At the ωB97M-V//ωB97X-D3(BJ) level, the gas-phase abstraction Cu(P(CH3)3)(acac) + OH → Cu(P(CH2)(CH3)2)(acac) + H2O (acac: acetylacetonate) shows a Eckart tunneling factor at the highest transition state (100 °C) of 1, a Eckart tunneling factor at the highest transition state (200 °C) of 1, a Eckart tunneling factor at the highest transition state (300 °C) of 1 and a Eckart tunneling factor at the highest transition state (400 °C) of 1.
According to ωB97M-V//ωB97X-D3(BJ), the gas-phase silylation MoH2Cp2 + SiHCl3 → MoH(SiCl3)Cp2 + H2 has a Eckart tunneling factor at the highest transition state (100 °C) of 1.1, a Eckart tunneling factor at the highest transition state (200 °C) of 1.1, a Eckart tunneling factor at the highest transition state (300 °C) of 1.1 and a Eckart tunneling factor at the highest transition state (400 °C) of 1.
At the ωB97M-V//ωB97X-D3(BJ) level, the gas-phase oxygen transfer Ir(acac)(cod) + N2O → IrO(acac)(cod) + N2 (acac: acetylacetonate, cod: 1,5-cyclooctadiene) shows a Eckart tunneling factor at the highest transition state (100 °C, triplet path) of 1.2, a Eckart tunneling factor at the highest transition state (200 °C, triplet path) of 1.1, a Eckart tunneling factor at the highest transition state (300 °C, triplet path) of 1.1 and a Eckart tunneling factor at the highest transition state (400 °C, triplet path) of 1.
At the ωB97M-V//ωB97X-D3(BJ) level, the silyl-transfer reaction GeH4 + SiH2Cl2 → GeH3SiHCl2 + H2 in the gas phase shows a Eckart tunneling factor at the highest transition state (100 °C) of 4, a Eckart tunneling factor at the highest transition state (200 °C) of 2.2, a Eckart tunneling factor at the highest transition state (300 °C) of 1.6 and a Eckart tunneling factor at the highest transition state (400 °C) of 1.4.